According to non-spin-polarized r²SCAN+rVV10//rev-vdW-DF2, the surface reaction CHCHCCH_ads → C<sub>2</sub>H<sub>2</sub>_ads + CHC_ads over Mo(110) (remark: the same calculation in rev-vdW-DF2 missed its lab check; these minima needn't be the lowest) has an E<sub>a</sub>,fwd (from the adjacent pre-TS minimum) of 0.307 eV and a reverse barrier from the local minimum just after the transition state of 0.282 eV.
At the non-spin-polarized r²SCAN+rVV10//rev-vdW-DF2 level, the reaction MoBr<sub>2</sub>* → MoBr* + Br* on Mo<sub>3</sub>Si(110) (remark: the same calculation in rev-vdW-DF2 missed its lab check; these minima needn't be the lowest) shows an E<sub>a</sub>,fwd (from the adjacent pre-TS minimum) of 0.449 eV and a reverse barrier from the local minimum just after the transition state of 0.109 eV.